Computed values

With DFT-r2SCAN, we obtain for Sc6SbSe5 in C2/m a resistivity times mean free path of 16.0 10⁻¹⁶ Ω m², a resistivity times mean free path, along the best axis of 14.8 10⁻¹⁶ Ω m², a resistivity times mean free path, along the worst axis of 19.1 10⁻¹⁶ Ω m² and a spin polarisation of the current, negative for the minority spin of 0.00 %. With r2SCAN+rVV10, we obtain for Zr5Sn4 in P6_3/mcm a resistivity times mean free path of 24.2 10⁻¹⁶ Ω m², a resistivity times mean free path, along the best axis of 15.8 10⁻¹⁶ Ω m², a resistivity times mean free path, along the worst axis of 32.9 10⁻¹⁶ Ω m² and a spin polarisation of the current, negative for the minority spin of 0.00 %.